Q: What does r2SCAN give for Zr at the Σ5 (001) twist grain boundary in fcc Cu (one solute atom per 0.64 nm²) (remark: not checked against measurements)?
A: The free-surface segregation energy from a substitutional site in bulk Cu (negative if bound) (solute at its most stable site on either fracture surface) is -0.38 eV.

Q: What does r2SCAN give for Pd at the Cu(111)/Ru(0001) coincidence interface (A = 0.72 nm² per solute, coincidence lattice of 13:12 surface meshes, azimuthal rotation 16.1°, Ru strained by -2.7% and -2.7%) (remark: not checked against measurements; an idealized interface, with no sites tried inside the Ru; the conductor would break within itself first)?
A: The free-surface segregation energy from a substitutional site in bulk Cu (negative if bound) (solute on the Cu fracture surface) is -0.19 eV.

Task: estimate the r2SCAN result for Mn at the coincidence interface of Cu(111) with Ta-terminated WC-type TaN(0001) (one solute atom per 0.66 nm², matched at 4:3 surface cells, rotated by 30°, TaN strained by -0.6% and -0.6%) (remark: not checked against measurements; an idealized interface, with no sites tried inside the TaN; the host has moments that may be an artifact; the conductor would break within itself first).
Answer: free-surface segregation energy from a substitutional site in bulk Cu (negative if bound) (solute on the TaN fracture surface) -0.16 eV

Task: estimate the r2SCAN result for Ti at the Cu(001)/TiN(001) coincidence interface (solute coverage 1 atom per 0.83 nm², 13:9 coincidence cell, 33.7° rotation, TiN strained 1.5% and 1.5%) (remark: not checked against measurements; an idealized interface, with no sites tried inside the TiN).
Answer: free-surface segregation energy from a substitutional site in bulk Cu (negative if bound) (solute on the TiN fracture surface) 2.06 eV